First-principles data

r2SCAN on r2SCAN+rVV10 geometries predicts that a C atom (bonded to 2 H, O and C; one of 3 alike) of intact adsorbed Al(OEt)3 on α-cristobalite SiO2(101) with 4.9 single silanols per nm² (coverage 0.61 per nm²) has a ground-state Bader charge of C of 0.61 e, a Bader charge of C with the core hole (hole charge included) of -0.52 e, a change in adsorbate Bader electron population from the ground state to the core-hole state (overestimates electron transfer) of 0.05 and a spread of initial-state C 1s binding-energy shifts over like sites (maximum minus minimum) of 0.31 eV.
r2SCAN on r2SCAN+rVV10 geometries predicts that a C atom (in a molecule with no bond to the surface; bonded to 3 H and N; one of 4 alike) of intact adsorbed Mo(NtBu)2(NMe2)2 on hydroxylated α-Al2O3(0001) (15.3 bridging OH/nm²) (coverage 0.73 per nm²) has a ground-state Bader charge of C of 0.33 e, a Bader charge of C with the core hole (hole charge included) of -0.77 e, a change in adsorbate Bader electron population from the ground state to the core-hole state (overestimates electron transfer) of 0.06 and a spread of initial-state C 1s binding-energy shifts over like sites (maximum minus minimum) of 0.25 eV.
r²SCAN predicts that the O_C-Ga_Si complex in 4H-SiC (P63mc) (4H polytype, charge -1, on the C site with 4 Si at 1.89 Å and the Si site with 4 C at 1.89 to 1.90 Å, atom: C with 3 Si at 1.84 to 1.85 Å and 1 Ga at 1.98 Å, 2.0 Å from the defect) has a ground-state Bader charge of C of -2.55 e and a change in C Bader charge relative to the perfect crystal of 0.22 e.